With r2SCAN on r2SCAN+rVV10 geometries, we obtain for a C atom (in C4H12HfN2; bonded to 3 H and N; C-N 1.44 Å) of the adsorbed product of the step Hf(NMe2)3* → Hf(NMe2)2* + NMe2* (earlier: Hf(NMe2)4 dissociates at its bond to NMe2) on clean TiN(100) (adsorbate coverage of 0.86 per nm²) (remark: the program warned about the relaxation's electronic state; the product may have lower forms) a ground-state Bader charge of C of 0.41 e.

Calculations on a C atom (in C5H7O2; bonded to H and 2 C) of reacted acetylacetone (enol) (split into C5H7O2 (on Hf) and H (on O)) on hydroxylated monoclinic HfO2(-111), with 2.3 terminal OH, 2.3 bridging OH and 2.3 H2O per nm² (coverage 0.76 per nm²) with r2SCAN on r2SCAN+rVV10 geometries (remark: other products may be lower) yield a ground-state Bader charge of C of 0.03 e, a q_Bader(C) with the core hole (hole charge included) of -1.26 e and a gain in QTAIM electron population of the adsorbate due to the core hole (exaggerates the charge transfer) of 0.13.

With r2SCAN on r2SCAN+rVV10 geometries, we obtain for a C atom (in C13H17HfO; bonded to 3 H and C; one of 2 alike) of reacted Hf(MeCp)2Me(OMe) (split into C13H17ClHfO (with Cl from the slab, with no bond to the surface) and CH3 (on Si)) on (2×1)-reconstructed Si(100) surface with each dimer atom capped by one Cl (adsorbate coverage of 0.42 per nm²) (remark: other products may be lower) a ground-state Bader charge of C of 0.13 e, a q_Bader(C) with the core hole (hole charge included) of -1.10 e, a gain in QTAIM electron population of the adsorbate due to the core hole (exaggerates the charge transfer) of 0.06 and a range (max − min) of C 1s shifts over like atoms in the initial-state approximation of 0.18 eV.

With r2SCAN on r2SCAN+rVV10 geometries, we obtain for a C atom (in C2H6In; bonded to 3 H and In; C-In 2.14 Å) of the adsorbed product of the step O-H* + InMe3 → O-InMe2* + CH4 on hydroxylated bixbyite In₂O₃(111) substrate with 3.4 × 10¹⁴ bridging OH groups/cm² (adsorbate coverage of 0.56 per nm²) (remark: the product may have lower forms) a ground-state Bader charge of C of -0.40 e, a q_Bader(C) with the core hole (hole charge included) of -1.22 e and a gain in QTAIM electron population of the adsorbate due to the core hole (exaggerates the charge transfer) of 0.15.

Calculations on a C atom (bonded to 2 H, O and C) of intact adsorbed EtOH on bare Cu2O(111) (coverage 0.81 per nm²) with r2SCAN on r2SCAN+rVV10 geometries (remark: another termination may be more stable; the surface is metastable, as it has a lower form; includes a rearrangement of the slab) yield a ground-state Bader charge of C of 0.42 e.

Calculations on a C atom (bonded to H, 2 C and Sr; one of 10 alike) of intact adsorbed SrCp2 on α-cristobalite SiO2(101) with 4.9 single silanols per nm² (coverage 0.61 per nm²) with r2SCAN on r2SCAN+rVV10 geometries yield a ground-state Bader charge of C of -0.17 e, a q_Bader(C) with the core hole (hole charge included) of -1.29 e, a gain in QTAIM electron population of the adsorbate due to the core hole (exaggerates the charge transfer) of 0.08 and a range (max − min) of C 1s shifts over like atoms in the initial-state approximation of 0.34 eV.

With r2SCAN on r2SCAN+rVV10 geometries, we obtain for a C atom (in C2H3O2; bonded to 3 H and C) of reacted acetic acid (split into C2H3O2 (on Al) and H (on O)) on AlN(0001), with OH on three in four of the top Al atoms and H2O on the rest (coverage 1.00 per nm²) (remark: the slab has an unscreened polarization field; the surface is metastable, as it has a lower form; other products may be lower) a ground-state Bader charge of C of -0.04 e, a q_Bader(C) with the core hole (hole charge included) of -1.11 e and a gain in QTAIM electron population of the adsorbate due to the core hole (exaggerates the charge transfer) of 0.11.

With r2SCAN on r2SCAN+rVV10 geometries, we obtain for a C atom (bonded to O and 2 C, and to O of the surface) of intact adsorbed hexafluoroacetylacetone (enol) on pristine (0001) facet of hexagonal-phase La₂O₃ (adsorbate coverage of 0.83 per nm²) (remark: a little less sure, as it converged slowly) a q_Bader(C) with the core hole (hole charge included) of -0.01 e and a gain in QTAIM electron population of the adsorbate due to the core hole (exaggerates the charge transfer) of 0.65.

With r2SCAN on r2SCAN+rVV10 geometries, we obtain for a C atom (in CH3AlCl; bonded to 3 H and Al) of reacted AlMe2Cl (split into CH3AlCl (on Ga and O) and CH3 (on Ga)) on clean (010) surface of β-Ga₂O₃ (adsorbate coverage of 0.73 per nm²) (remark: the surface is metastable, as it has a lower form; other products may be lower) a ground-state Bader charge of C of -0.78 e, a q_Bader(C) with the core hole (hole charge included) of -1.40 e and a gain in QTAIM electron population of the adsorbate due to the core hole (exaggerates the charge transfer) of 0.13.

With r2SCAN on r2SCAN+rVV10 geometries, we obtain for a C atom (bonded to 3 H and O; one of 4 alike) of intact adsorbed Ti(OMe)4 on bare Ir(111) surface (adsorbate coverage of 0.98 per nm²) a ground-state Bader charge of C of 0.47 e, a q_Bader(C) with the core hole (hole charge included) of -0.56 e, a gain in QTAIM electron population of the adsorbate due to the core hole (exaggerates the charge transfer) of 0.55 and a range (max − min) of C 1s shifts over like atoms in the initial-state approximation of 0.27 eV.

Calculations on a C atom (in C2H5Zn; bonded to 3 H and C) of reacted ZnEt2 (split into C2H5Zn (on O) and C2H5 (on Al)) on clean amorphous Al₂O₃ (adsorbate coverage of 0.90 per nm²) with r2SCAN on r2SCAN+rVV10 geometries (remark: one small patch, and a learned potential made the glass; other products may be lower) yield a ground-state Bader charge of C of 0.07 e, a q_Bader(C) with the core hole (hole charge included) of -1.07 e and a gain in QTAIM electron population of the adsorbate due to the core hole (exaggerates the charge transfer) of 0.10.

With r2SCAN on r2SCAN+rVV10 geometries, we obtain for a C atom (bonded to 3 H and C; one of 3 alike) of intact adsorbed tBuOH on bare Cu(111) (coverage 1.14 per nm²) a ground-state Bader charge of C of 0.03 e and a range (max − min) of C 1s shifts over like atoms in the initial-state approximation of 0.19 eV.

Calculations on a C atom (bonded to 2 H, N and C; C-N 1.46 Å, C-C 1.53 Å; one of 2 alike) of intact adsorbed Hf(NEt2)4 on bare Mo(110) surface (adsorbate coverage of 0.65 per nm²) with r2SCAN on r2SCAN+rVV10 geometries yield a ground-state Bader charge of C of 0.38 e and a range (max − min) of C 1s shifts over like atoms in the initial-state approximation of 0.10 eV.

Calculations on a C atom (in CHF; bonded to H and F, and to N of the surface) of reacted CHF3 (split into CHF (on N) and 2 × F (on Si)) on bare β-Si3N4(0001) (coverage 0.67 per nm²) with r2SCAN on r2SCAN+rVV10 geometries (remark: the surface is metastable, as it has a lower form; other products may be lower) yield a ground-state Bader charge of C of 1.43 e.

Calculations on a C atom (in C14H18Ru; bonded to 3 H and C; one of 2 alike) of reacted Ru(EtCp)2 (rearranged) on bare Ru(0001) surface (adsorbate coverage of 0.99 per nm²) with r2SCAN on r2SCAN+rVV10 geometries (remark: other products may be lower; the hole is probably overscreened in this small cell; a charge-transfer final state, so the main line may lie higher) yield a q_Bader(C) with the core hole (hole charge included) of -1.12 e and a gain in QTAIM electron population of the adsorbate due to the core hole (exaggerates the charge transfer) of 0.73.

Calculations on a complex of a Si vacancy and a P-on-C substitution in 4H-carborundum (4H stacking, defect charge -3, Si site with 4×C at 1.88 to 1.89 Å plus C site with 4×Si at 1.89 Å) with r²SCAN yield a mean Bader charge per atom for 3 C atoms lying 2.4 Å from the defect center of -2.62 e, a mean Bader charge per atom for 3 Si atoms lying 2.6 Å from the defect center of 2.54 e, a mean Bader charge per atom for 6 Si atoms lying 3.1 Å from the defect center of 2.75 e and a mean Bader charge per atom for 3 Si atoms lying 3.6 Å from the defect center of 2.73 e.

Calculations on a C atom (in C2H5Zn; bonded to 2 H, C and Zn) of the adsorbed product of the step S-H* + ZnEt2 → S-ZnEt* + C2H6 on zinc-blende ZnS(110), with one H2S for each top Zn, a third of them split into SH and H (coverage 0.82 per nm²) with r2SCAN on r2SCAN+rVV10 geometries (remark: the surface is metastable, as it has a lower form; the product may have lower forms) yield a ground-state Bader charge of C of -0.26 e, a q_Bader(C) with the core hole (hole charge included) of -1.14 e and a gain in QTAIM electron population of the adsorbate due to the core hole (exaggerates the charge transfer) of 0.24.

Calculations on a C atom (bonded to 2 H, and to Si and Ge of the surface) of intact adsorbed CH2 on H:Si₀.₅Ge₀.₅(100)-(2×1) with both atoms of every dimer singly H-terminated (adsorbate coverage of 0.82 per nm²) with r2SCAN on r2SCAN+rVV10 geometries (remark: one random arrangement of the alloy; partly dissociated, with a bond stretched by over 18%; at best metastable, as a reacted form is lower; a bond of the surface opens) yield a ground-state Bader charge of C of -1.01 e, a q_Bader(C) with the core hole (hole charge included) of -1.49 e and a gain in QTAIM electron population of the adsorbate due to the core hole (exaggerates the charge transfer) of 0.60.

Calculations on a C atom (in C2H6Ga; bonded to 3 H and Ga) of the adsorbed product of the step GaMe3 → GaMe2* + Me* on bare W(110) surface (adsorbate coverage of 0.88 per nm²) with r2SCAN on r2SCAN+rVV10 geometries (remark: the product may have lower forms) yield a ground-state Bader charge of C of -0.32 e, a q_Bader(C) with the core hole (hole charge included) of -1.19 e and a gain in QTAIM electron population of the adsorbate due to the core hole (exaggerates the charge transfer) of 0.67.

With r2SCAN on r2SCAN+rVV10 geometries, we obtain for a C atom (bonded to H and 2 C, and to Ni of the surface) of adsorbed MgCp2 (with a ligand detached from its metal) on clean NiAl(110) (adsorbate coverage of 1.08 per nm²) (remark: partly dissociated, with a bond stretched by over 18%) a ground-state Bader charge of C of -0.13 e, a q_Bader(C) with the core hole (hole charge included) of -1.23 e and a gain in QTAIM electron population of the adsorbate due to the core hole (exaggerates the charge transfer) of 0.64.

With r²SCAN, we obtain for interstitial C diffusion in tetragonal Ru₂Al₃ [I4/mmm, #139] (highest-energy TS for 3D migration, C coordination: 1 Ru + 3 Al) a QTAIM atomic charge q(C) of -2.05 e and a QTAIM atomic basin volume of C of 13.2 Å³.